When a Si vacancy near the interface of nitrided SiO$_{2}$ on the polar faces of 4H-SiC (5.8 Å into the 4H-SiC from interface 1, the Si face, (0001), of 4H-SiC against nitrided SiO2, at a site bonded to 4 C) is calculated with HSE06 (remark: one site in one model; one charge is only metastable; this method missed its lab check; includes rebonding), the fixed-geometry -3 → -2 level above the valence-band edge of 4H-SiC is 2.49 eV, the reorganization energy in the final charge state, q = -3 → -2 is 0.96 eV and the 1D configuration coordinate offset ΔQ, charge states -2/-3 is 5.5 amu^½ Å.